DFT results

Compound	Symmetry	System	Theory	Result
HfOs2	P63/mmc	-	r²SCAN	magnetization M 0.00 μ_B/atom
SrTa₄O₈	No. 160	-	r²SCAN	width of the photon-energy interval showing hyperbolic behaviour 0.23 eV; chroma C* 19; L* 70; a* value -12; b* 14; solar absorptance of a flat surface 69 %
Ba₂InO	No. 63	-	r²SCAN+rVV10, from the optical spectrum	Drude plasma energy ħω_p 2.54 eV
CuBS₂	No. 9	-	r²SCAN	shear modulus μ 26 GPa; Young modulus 71 GPa
ScHfCu₄	No. 123	-	GGA-PBEsol	crystallographic density Dx 9.07 g/cm^3; E_hull (compound itself excluded from the hull) 16 meV atom⁻¹; D(EF) 0.50 per eV per atom
CoZn2Al6	I4/mmm	(102) surface, no spin	r²SCAN	E_surf 1.21 J m⁻²
(B3P4H16)(BF4)	P1	-	r²SCAN+rVV10	magnetization M 0.00 μ_B/atom
Ho₁₃Cr₅Sb₆O₄₂	No. 1	-	r²SCAN+U	bulk elastic modulus 186 GPa